Relaxed structures from a DFT study of interstitial H in amorphous In-Ga-Zn oxide (In:Ga:Zn = 4:1:1)

They can include metastable forms and reference structures, such as a clean host or a free molecule. Learned potentials proposed many of the starting structures, and made any amorphous part.

A periodic cell (Ga12HIn48O102Zn12, charge +1), relaxed in HSE06:
175
Lattice="13.1745 0 0 0 13.1745 0 0 0 13.1745" pbc="T T T"
O 7.044 9.46 0.089
In 7.766 0.341 0.177
In 10.259 3.752 0.242
Zn 3.647 8.704 0.346
In 5.677 11.055 0.317
O 1.217 12.721 0.433
Ga 2.912 0.206 0.48
Ga 10.961 7.16 0.503
O 7.79 6.542 0.557
O 1.402 3.467 0.816
O 4.901 7.156 0.841
O 12.753 7.237 0.775
Ga 6.612 7.913 0.892
Ga 10.744 10.728 0.876
O 6.268 1.79 1.124
In 0.55 5.436 1.232
O 12.638 10.384 1.164
O 2.111 9.726 1.276
O 8.995 1.619 1.355
O 3.502 1.683 1.416
Zn 12.992 2.562 1.404
O 4.079 12.233 1.365
O 11.247 12.473 1.418
O 3.862 4.717 1.57
O 7.02 12.255 1.721
O 11.986 4.305 1.794
O 4.802 9.758 1.865
O 9.21 4.298 1.963
In 0.051 12.38 2.112
Zn 5.412 0.322 2.199
In 7.595 2.985 2.215
Ga 2.897 3.215 2.21
O 10.158 7.254 2.154
In 0.445 8.653 2.153
O 9.699 10.208 2.338
O 1.585 6.76 2.386
Ga 3.239 10.846 2.381
In 10.459 0.807 2.534
In 5.138 5.954 2.613
In 8.414 6.243 2.593
O 12.644 1.194 2.728
O 6.796 7.719 2.754
Zn 8.309 11.463 2.983
O 6.814 4.894 3.169
O 1.816 12.021 3.152
Ga 10.304 8.739 3.274
O 1.496 3.235 3.496
In 10.785 4.249 3.531
O 12.091 8.804 3.579
In 5.57 9.23 3.73
O 4.244 7.442 3.806
O 4.135 3.27 3.859
O 10.23 2.289 3.99
Ga 2.348 7.124 3.959
O 4.918 0.406 4.076
O 9.545 12.764 4.066
O 7.168 2.405 4.188
O 1.545 8.745 4.195
O 3.949 10.812 4.205
O 6.988 10.759 4.335
O 9.375 5.506 4.451
In 13.124 2.08 4.58
Ga 5.366 2.154 4.612
O 9.223 8.367 4.688
In 2.788 12.865 4.788
O 12.334 3.979 4.909
In 2.577 3.814 5.161
O 2.747 5.848 5.173
In 8.838 1.389 5.257
In 7.684 4.639 5.336
Zn 2.487 9.951 5.332
Zn 12.674 8.632 5.389
In 5.833 12.119 5.506
O 12.539 0.306 5.566
In 10.886 12.145 5.647
O 1.802 1.374 5.699
O 6.073 8.438 5.725
In 4.683 6.736 5.762
In 7.994 9.555 5.863
O 5.862 5.146 6.124
Zn 9.739 7.028 6.1
O 11.816 10.368 6.215
O 1.663 11.622 6.239
O 7.231 0.347 6.254
Zn 12.205 5.25 6.294
O 5.154 2.377 6.429
O 11.71 7.16 6.395
O 4.159 12.938 6.489
O 8.386 3.045 6.574
O 9.266 11.067 6.581
O 9.908 0.468 6.881
O 0.981 8.653 6.91
O 3.702 9.822 6.912
Ga 0.538 0.5 7.088
O 8.454 5.796 7.098
O 2.613 3.647 7.185
O 6.617 10.859 7.237
O 3.68 7.192 7.446
In 3.45 1.779 7.473
O 0.607 5.513 7.511
O 9.05 8.521 7.477
In 0.258 10.554 7.533
In 6.793 2.081 7.613
In 5.523 9.108 7.718
In 3.186 11.715 7.817
In 8.175 12.393 7.827
O 12.781 1.969 7.885
O 11.315 4.693 7.987
Zn 6.302 5.431 8.007
Ga 2.607 8.618 8.05
In 9.319 4.27 8.212
In 12.937 7.341 8.225
In 10.326 10.053 8.166
O 12.707 12.424 8.223
O 2.045 0.42 8.314
In 2.621 5.476 8.306
In 11.048 0.925 8.509
O 6.455 7.362 8.582
In 13.116 3.846 8.686
O 12.174 9.342 8.834
O 1.988 10.273 8.879
O 6.992 3.706 8.987
O 7.172 0.641 9.104
O 4.556 5.312 9.177
O 1.765 7.348 9.2
In 8.497 7.51 9.183
O 9.795 11.954 9.165
O 9.778 2.494 9.296
O 4.213 1.863 9.451
O 4.395 8.993 9.495
O 4.139 12.169 9.672
O 1.531 4.415 9.894
O 9.24 5.692 9.949
H 10.949 3.195 10.072
O 9.742 9.127 10.141
Zn 13.067 12.155 10.131
In 5.18 3.677 10.314
O 12.4 6.973 10.342
In 5.197 7.183 10.329
In 2.521 0.602 10.393
In 5.566 0.282 10.547
O 11.718 0.527 10.501
O 11.783 3.549 10.535
In 3.269 10.452 10.585
In 8.206 2.263 10.661
Zn 11.065 5.637 10.716
In 11.834 9.019 10.959
O 1.619 11.925 11.009
O 7.529 7.694 11.086
In 1.386 7.165 11.215
In 10.208 12.287 11.205
O 0.996 1.855 11.255
O 6.219 2.143 11.383
O 12.025 11.109 11.43
Ga 12.348 1.937 11.46
O 5.862 5.472 11.531
O 0.737 9.062 11.643
O 8.997 0.689 11.73
O 3.532 7.344 11.706
In 1.795 3.671 11.83
In 7.982 5.694 11.843
O 3.858 3.661 12.022
In 8.684 9.263 12.006
O 3.758 0.675 12.071
O 8.631 3.729 12.106
O 6.434 12.416 12.111
O 4.05 10.231 12.4
O 1.633 5.641 12.564
O 10.511 5.726 12.609
In 0.815 10.814 12.717
In 4.028 5.622 12.819
O 10.61 8.756 12.8
O 9.43 11.151 12.751
Zn 4.84 2.213 13.007
O 11.71 2.286 13.103
